Simulation summary

PBEsol predicts that a (100) slab of TiVSi2 in Immm (3.4 Å thick film) has a mean NN distance of 2.501 Å, a slab thickness d between the centres of the outermost atoms of 1.998 Å and a shortest interatomic distance of 2.488 Å.

r²SCAN gives the (11-20) surface of MgSiN2 in R-3m (4.2 Å film) a mean NN distance of 1.883 Å, a slab thickness d between the centres of the outermost atoms of 3.106 Å and a shortest interatomic distance of 1.749 Å.

PBE+D3(BJ) gives a nanosheet of 4Hb-tantalum(IV) selenide in P6_3/mmc (2 monolayers) a mean NN distance of 2.596 Å, a z_max − z_min of the atomic positions of 9.490 Å and an average interlayer distance d of 6.138 Å.

PBE predicts that the (11-20) surface of In5NP2As2 in R3m (8.3 Å film) has a mean NN distance of 2.454 Å, a slab thickness d between the centres of the outermost atoms of 7.301 Å and a shortest interatomic distance of 2.110 Å.